First-principles data

formula  system  functional  remark  result
alpha-quartz silica  Hg dopant on a Si site, spin state with total moment 1 μB for defect charge -1 and 0 μB for defect charge -2, metastable form of the defect at charge -1  r2SCAN  such values missed their lab check  relaxation energy (charge -1, from the geometry of charge -2) 0.80 eV; Huang Rhys factor (charge -1, from the geometry of charge -2) 29; effective phonon energy (charge -1, along the -1/-2 configuration coordinate) 18 meV; relaxation energy (charge -2, from the geometry of charge -1) 0.85 eV; Huang Rhys factor (charge -2, from the geometry of charge -1) 31; effective phonon energy (charge -2, along the -1/-2 configuration coordinate) 19 meV
wurtzite Al0.75Sc0.25N in which Be replaces 18.8% of the cations and 6.25% of the N sites are left vacant for charge compensation  fully relaxed, one Al27Sc12Be9N45 SQS, uniform switching through the layered hexagonal (P6_3/mmc) structure  r2SCAN  the same calculation in r2SCAN+rVV10 missed its lab check; real films switch at far lower fields  intrinsic coercive field from the path's steepest slope (forward) 14.5 MV/cm; intrinsic coercive field from the path's steepest slope (backward) 15.6 MV/cm